Task: estimate the ωB97M-V/SMD//B3LYP-D4 with 12 explicit outer waters result for the reaction of [Pb(H<sub>2</sub>O)<sub>6</sub>]²⁺ with C<sub>5</sub>H<sub>7</sub>O<sub>2</sub>⁻ in water to give [Pb(C<sub>5</sub>H<sub>7</sub>O<sub>2</sub>)(H<sub>2</sub>O)<sub>3</sub>]⁺ and 3 H<sub>2</sub>O (ligand, in any protonation state: acetylacetonate) (remark: this method missed its lab check; the method's mean absolute error on like measurements is 1.8 log units).
Answer: log10 of the binding constant at 25 °C 7.7 and standard Gibbs energy of reaction at 25 °C -44.2 kJ/mol

Task: estimate the HSE06 (relaxed in HSE06) result for interstitial H in amorphous In-Zn oxide (In:Zn = 1:5) (mean over sites) (remark: a learned potential made the glass; not checked against measurements; only 9 of 24 sites gave a value; a larger cell would probably lower r2SCAN's barrier at most sites).
Answer: lowest single-hop barrier (charge -1, from H on metal to a hydroxyl) 1.12 eV

Q: What does ωB97X-D3(BJ) give for gaseous Co(SiH3)Cl?
A: The dipole moment is 1.16 D.

Q: What does HSE06 (partly with r2SCAN force constants) + T-matrix and Boltzmann transport give for Ru incorporated on the Si sublattice (Ru<sub>Si</sub>) in 3C-SiC in F-43m (with 1 × 10²⁰ cm⁻³ of charge-neutral defects) (remark: the same calculation in r2SCAN missed its lab check; may not be converged in the phonon mesh; from a small supercell, whose images affect the defect strongly)?
A: The lattice thermal conductivity at 300 K (with only the defect's mass change) is 231 W/(m K) and the lattice thermal conductivity at 300 K (with only the defect's force-constant change) is 372 W/(m K).